amorphous InGaZnO4 of low density (4.75 g/cm³), O atom (bonded to 2 Ga and 1 Zn at 1.86 to 1.99 Å), defect-free, quenched sample 7 by DFT (r2SCAN) (remark: such values missed their lab check; a learned potential made the glass) → quadrupole coupling C_Q of ¹⁷O 4.98 MHz, field-gradient asymmetry η 0.39